1. sapphire (Al$_{2}$O$_{3}$), point defect W$_\text{i}$, spin magnetic moments of 2 and 1 μB in charge states +2 and +1, respectively: DD-r²SCAN (remark: such values missed their lab check) spectral width of the emission at T = 0 K (e⁻ capture, initial q = +2) 0.74 eV, PL FWHM (0 K, hole capture, initial charge +1) 0.75 eV
2. monoclinic ZrO2 in P21/c, Mg on Zr's site, net spin 2 μB at charge +2 and 1 μB at charge +1: HISS (remark: the same atoms are lower as another defect; such values missed their lab check) spectral width of the emission at T = 0 K (e⁻ capture, initial q = +2) 0.60 eV
3. 4H-SiC, Ti$_\text{Si}$-P$_\text{C}$ complex, on the quasi-cubic site of C and the quasi-cubic site of Si, net spin 0 μB at charge +1 and 1 μB at charge 0: HISS (remark: such values missed their lab check) spectral width of the emission at T = 0 K (e⁻ capture, initial q = +1) 0.42 eV, PL FWHM (0 K, hole capture, initial charge 0) 0.41 eV
4. monoclinic HfO$_{2}$ in #14, Ta$_\text{Hf}$-Sn$_\text{Hf}$ complex, total magnetic moment 0 μB for q = +1 and 1 μB for q = 0, metastable configuration at q = 0: DFT (r2SCAN) (remark: one charge is never the lowest (negative U); the host also self-traps holes; such values missed their lab check) PL FWHM (0 K, hole capture, initial charge 0) 0.60 eV